First-principles data

gas-phase EI fragmentation MoO(OH)2 + e⁻ → [Mo(OH)2]⁺ + O + 2e⁻
functional: B2GP-PLYP-D3(BJ)//ωB97X-D3(BJ)
remark: not checked against measurements; a ground state's spin is unsure
thermochemical threshold energy at 0 K: 13.86 eV

reaction 3 Ir(C2H4)2Cp(g) + 5 SiH3N(CH3)2(g) → Ir3Si5(s) + 3 CpH(g) + 17/2 C2H4(g) + 5 HCN(g) + 27/2 H2(g)
functional: optB88-vdW//rev-vdW-DF2
remark: this method missed its lab check, putting depositions too far uphill
electronic reaction energy: 7.78 eV
reaction free energy with each gas at 1 bar (200 °C): -8.80 eV
reaction free energy with each gas at 1 bar (300 °C): -11.72 eV
reaction free energy with each gas at 1 bar (400 °C): -14.65 eV